Simulation summary

A vanadium-for-Ga substitution (site 2 of 2) in gamma-GaSe (7.14% V doping) was studied in PBEsol+DMFT, where its long-time d-shell moment in the paramagnet (maximum over sites) equals 2.206 μ_B and its largest equal-time local magnetic moment of any d shell equals 2.508 μ_B.
Within PBEsol+DMFT, a Mn-for-Si substitution in gupeiite (Fe3Si) (1-in-8 replacement) is found to have a long-time d-shell moment in the paramagnet (maximum over sites) of 2.510 μ_B and a largest equal-time local magnetic moment of any d shell of 2.953 μ_B.
Within PBEsol+DMFT, the (110) facet of B2 FeSi (film thickness 5.8 Å) is found to have a long-time d-shell moment in the paramagnet (maximum over sites) of 0.383 μ_B, a largest equal-time local magnetic moment of any d shell of 1.721 μ_B and a quasiparticle mass enhancement of 1.478.
Within PBEsol+DMFT, the (001) facet of monoclinic Fe4Pt3Pd2 in C2/m (film thickness 7.7 Å) is found to have a long-time d-shell moment in the paramagnet (maximum over sites) of 2.992 μ_B and a largest equal-time local magnetic moment of any d shell of 3.103 μ_B.
Within PBEsol+DMFT, Fe4Pt3Cu2 in C2/m is found to have a long-time d-shell moment in the paramagnet (maximum over sites) of 2.466 μ_B and a largest equal-time local magnetic moment of any d shell of 2.729 μ_B.
A Hf-for-Nb substitution (site 2 of 4) in triclinic VNb4O12 in P1 (1-in-8 replacement) was studied in PBEsol+DMFT, where its long-time d-shell moment in the paramagnet (maximum over sites) equals 0.997 μ_B and its largest equal-time local magnetic moment of any d shell equals 1.591 μ_B.
tetragonal YCo2Ge2 in P4/nmm was studied in PBEsol+DMFT, where its long-time d-shell moment in the paramagnet (maximum over sites) equals 0.183 μ_B, its largest equal-time local magnetic moment of any d shell equals 1.425 μ_B and its quasiparticle mass enhancement equals 1.289.
Within PBEsol+DMFT, the (100) facet of tetragonal CaCoSb2 in P4/nmm (film thickness 8.5 Å) is found to have a long-time d-shell moment in the paramagnet (maximum over sites) of 0.773 μ_B, a largest equal-time local magnetic moment of any d shell of 1.536 μ_B and a quasiparticle mass enhancement of 1.794.
hexagonal HfTiSn in P-62m was studied in PBEsol+DMFT, where its long-time d-shell moment in the paramagnet (maximum over sites) equals 0.162 μ_B, its largest equal-time local magnetic moment of any d shell equals 1.669 μ_B and its quasiparticle mass enhancement equals 1.155.
Within PBEsol+DMFT, a Se-for-I substitution in trigonal Cs2LiCrI6 in P-3m1 (1-in-18 replacement) is found to have a long-time d-shell moment in the paramagnet (maximum over sites) of 3.395 μ_B and a largest equal-time local magnetic moment of any d shell of 3.573 μ_B.
Within PBEsol+DMFT, a neutral Zn-on-Hf antisite in Hf2VZn in P4/mmm (32-atom cell) is found to have a long-time d-shell moment in the paramagnet (maximum over sites) of 1.557 μ_B and a largest equal-time local magnetic moment of any d shell of 2.359 μ_B.
CoAgAl2 in Fm-3m was studied in PBEsol+DMFT, where its long-time d-shell moment in the paramagnet (maximum over sites) equals 0.334 μ_B, its largest equal-time local magnetic moment of any d shell equals 1.348 μ_B and its quasiparticle mass enhancement equals 1.480.
A Ta-for-Hf substitution (site 1 of 3) in monoclinic Hf3VS8 in P2/m (1-in-6 replacement) was studied in PBEsol+DMFT, where its long-time d-shell moment in the paramagnet (maximum over sites) equals 1.436 μ_B and its largest equal-time local magnetic moment of any d shell equals 2.104 μ_B.
Within PBEsol+DMFT, Ta2Pd in Fmmm is found to have a long-time d-shell moment in the paramagnet (maximum over sites) of 0.014 μ_B, a largest equal-time local magnetic moment of any d shell of 0.794 μ_B and a quasiparticle mass enhancement of 1.005.
Within PBEsol+DMFT, an Al-for-Co substitution in tetragonal ScFeCo2C in P4/mmm (1-in-12 replacement) is found to have a long-time d-shell moment in the paramagnet (maximum over sites) of 0.487 μ_B and a largest equal-time local magnetic moment of any d shell of 1.763 μ_B.
Within PBEsol+DMFT, hexagonal V2W3N5 in P-6m2 is found to have a long-time d-shell moment in the paramagnet (maximum over sites) of 0.107 μ_B and a largest equal-time local magnetic moment of any d shell of 1.682 μ_B.
Within PBEsol+DMFT, a neutral S interstitial in monoclinic MnS2 in Pm (calculated in a cell of 24 atoms) is found to have a long-time d-shell moment in the paramagnet (maximum over sites) of 2.738 μ_B and a largest equal-time local magnetic moment of any d shell of 3.060 μ_B.
A Mn-for-Ru substitution in hexagonal Ru3Pt in P63/mmc (16.7% Mn doping) was studied in PBEsol+DMFT, where its long-time d-shell moment in the paramagnet (maximum over sites) equals 2.250 μ_B and its largest equal-time local magnetic moment of any d shell equals 2.927 μ_B.
Within PBEsol+DMFT, a Pb-for-Fe substitution in Heusler Co2FeSi (1-in-8 replacement) is found to have a long-time d-shell moment in the paramagnet (maximum over sites) of 2.518 μ_B and a largest equal-time local magnetic moment of any d shell of 2.722 μ_B.
An Au-for-Ge substitution in Cu2Sb-type MnAlGe in P4/nmm (1-in-8 replacement) was studied in PBEsol+DMFT, where its long-time d-shell moment in the paramagnet (maximum over sites) equals 1.996 μ_B and its largest equal-time local magnetic moment of any d shell equals 2.606 μ_B.
Within PBEsol+DMFT, trigonal BaRhBiO6 in P312 is found to have a long-time d-shell moment in the paramagnet (maximum over sites) of 1.159 μ_B and a largest equal-time local magnetic moment of any d shell of 1.782 μ_B.
VTlF2 in R-3m was studied in PBEsol+DMFT, where its long-time d-shell moment in the paramagnet (maximum over sites) equals 2.983 μ_B and its largest equal-time local magnetic moment of any d shell equals 3.013 μ_B.
tetragonal TiVPt6 in P4/mmm was studied in PBEsol+DMFT, where its long-time d-shell moment in the paramagnet (maximum over sites) equals 1.584 μ_B and its largest equal-time local magnetic moment of any d shell equals 2.301 μ_B.
Within PBEsol+DMFT, a substitutional Co dopant (site 1 of 4) in cubic Mn in I-43m (1-in-29 replacement) is found to have a long-time d-shell moment in the paramagnet (maximum over sites) of 1.526 μ_B and a largest equal-time local magnetic moment of any d shell of 2.506 μ_B.
The (001) facet of tetragonal Li2Cu2TiS4 in I-42m (film thickness 5.6 Å) was studied in PBEsol+DMFT, where its long-time d-shell moment in the paramagnet (maximum over sites) equals 0.000 μ_B and its largest equal-time local magnetic moment of any d shell equals 1.508 μ_B.
Within PBEsol+DMFT, YTi3O6 in R3 is found to have a long-time d-shell moment in the paramagnet (maximum over sites) of 0.496 μ_B, a largest equal-time local magnetic moment of any d shell of 1.392 μ_B and a quasiparticle mass enhancement of 1.725.
Within PBEsol+DMFT, 1T-NbTe2 is found to have a long-time d-shell moment in the paramagnet (maximum over sites) of 0.182 μ_B, a largest equal-time local magnetic moment of any d shell of 1.772 μ_B and a quasiparticle mass enhancement of 1.144.
Within PBEsol+DMFT, a Cr-for-vanadium substitution in tetragonal Zr2VAuN in P4/mmm (12.5% Cr doping) is found to have a long-time d-shell moment in the paramagnet (maximum over sites) of 2.845 μ_B and a largest equal-time local magnetic moment of any d shell of 3.266 μ_B.
A Zr-for-Hf substitution in cubic HfMn in Fd-3m (1-in-12 replacement) was studied in PBEsol+DMFT, where its long-time d-shell moment in the paramagnet (maximum over sites) equals 0.655 μ_B and its largest equal-time local magnetic moment of any d shell equals 2.151 μ_B.
Within PBEsol+DMFT, Ru substituting for Zn in Cu2ZnSnS4 in I-4 (1 in 5) is found to have a long-time d-shell moment in the paramagnet (maximum over sites) of 1.480 μ_B and a largest equal-time local magnetic moment of any d shell of 1.933 μ_B.
Within PBEsol+DMFT, Mn2Fe4PdNi5 in P2/m is found to have a long-time d-shell moment in the paramagnet (maximum over sites) of 3.185 μ_B and a largest equal-time local magnetic moment of any d shell of 3.438 μ_B.
Within PBEsol+DMFT, the (110) facet of cubic TiMnRuSn in F-43m (film thickness 4.3 Å) is found to have a long-time d-shell moment in the paramagnet (maximum over sites) of 2.946 μ_B and a largest equal-time local magnetic moment of any d shell of 3.237 μ_B.